Calculated properties

## first transition state in the aqueous cleavage of the Si-O bond of Si(OH)3-OGa(OH)2(H2O) (a cluster model of a silicate of Ga) by H3PO4, 3 further explicit waters, etchant at 1 mol/L, associative path; at this point: Si-O forms
B3LYP-D4/C-PCM results
Si-O distance (bond to the leaving group): 1.681 Å
magnitude of the imaginary frequency: 182 cm-1
Si-O distance (forming bond): 2.280 Å
angle between the forming bond and the bond to the leaving group: 83 degrees

## transition state of the gas-phase ligand exchange Cu(acac)2 + Si2H6 → CuH(acac) + CH3C(O)CHC(CH3)OSiH2SiH3, doublet path; acac: acetylacetonate
ωB97X-D3(BJ) results
Si-O distance (forming bond): 1.83 Å
Si-O Mayer bond order (forming bond): 0.73

## second transition state in the aqueous cleavage of the Si-O bond of Si(OH)3-OGe(OH)3 (a cluster model of SiGe's oxide) by F⁻ with NH4⁺, 3 further explicit waters, etchant at 1 mol/L, its parts already together, associative path; at this point: Si-O breaks
B3LYP-D4/C-PCM results
Si-O distance (bond to the leaving group): 2.346 Å
magnitude of the imaginary frequency: 89 cm-1

## first transition state in the aqueous cleavage of the Si-O bond of Si(OSiH3)2(O⁻)-OSiH3 (a cluster model of SiO2 in an alkali) by water (helped by H3PO4), 3 further explicit waters, etchant at 1 mol/L, associative path; at this point: Si-O forms
B3LYP-D4/C-PCM results
Si-O distance (bond to the leaving group): 1.682 Å
magnitude of the imaginary frequency: 101 cm-1
Si-O distance (forming bond): 2.288 Å
angle between the forming bond and the bond to the leaving group: 176 degrees